DFT results

With DFT-r2SCAN, we obtain for the (311) VPt₃ surface (No. 221) (7.0 Å thick film) a magnetization M of 0.34 μB/atom.
Calculations on a substitutional Sc impurity at the Ca site (site 3 of 3) in Ca₅Ga₂N₄ (No. 14) (1/20 substitution) with DFT-HSE06 yield a maximum site-projected spin moment of 0.038 Bohr magnetons.
Calculations on TaMoC₂ (No. 174) with DFT-PBEsol yield a density of electronic states g(E) within roughly 0.4 eV on either side of the Fermi level of 0.314 states/eV per atom.
Calculations on the (110) RuPtNi₂Al₂ surface (No. 99) (3.9 Å thick film) with DFT (LDA) yield a density of electronic states g(E) within roughly 0.2 eV on either side of the Fermi level of 0.864 states/eV per atom.
Calculations on CsLi₃Ta₂Nb₂S₁₂ (No. 12) with DFT-HSE06 yield a calculated band gap of 0.44 eV.
With MACE-MPA-0 (machine-learned potential), we obtain for Hf₂TiGe₂ (No. 12) a ΔHf of -0.59 eV atom⁻¹.
With DFT-PBEsol, we obtain for Nb₆VAl (No. 200) a density of electronic states g(E) within roughly 0.4 eV on either side of the Fermi level of 1.044 states/eV per atom.
With DFT-r2SCAN, we obtain for GeSn₂C₃ (No. 1) a density ρ of 5.141 g cm⁻³, an average nearest-neighbor distance of 1.862 angstrom and a mean nearest-neighbour (NN) distance of tin for a coordination number of 2 of 2.672 angstrom.
With HSE12, we obtain for a substitutional Cs impurity at the K site in K₂RuF₂Cl₄ (No. 12) (1/8 substitution) a calculated ε(lowest unoccupied) − ε(highest occupied) of 2.861 eV, a M_tot per cell of 8 Bohr magnetons and a maximum site-projected spin moment of 1.374 Bohr magnetons.
With r²SCAN+rVV10, we obtain for Cs₃MnI₅ (No. 140) a maximum site-projected spin moment of 4.506 Bohr magnetons.
With DFT-HSE06, we obtain for the (110) surface of Heusler ScCu2Ga (Fm-3m) (4.3 Å film) (remark: doubtful: it includes the strain energy of another functional's geometry) a specific surface energy of 1.40 J/m^2.
With DFT-HSE06, we obtain for the (001) NiCu₂Sn₄ surface (No. 12) (10.3 Å thick film) (remark: doubtful: it includes the strain energy of another functional's geometry) a specific surface energy of 0.70 J/m^2.
Calculations on Mg₂Sc₃Hf (No. 123) with DFT (LDA) yield a cell volume per atom of 21.8 Å³/atom.
Calculations on the (110) Ca₂NiCuSn₄ surface (No. 38) (7.8 Å thick film) with DFT (LDA) (remark: doubtful: it includes the strain energy of another functional's geometry) yield a specific surface energy of 0.92 J/m^2.
Calculations on CsRbInBiI₆ (No. 146) with AM05 yield an effective mass of electrons of 0.18 mₑ.
Calculations on a slab model of the (101̄0) surface of Ni₂Zn₂Ge (thickness: approx. 14 Å, indexing: ordered cell) with DFT-r2SCAN yield a WF of 4.42 eV.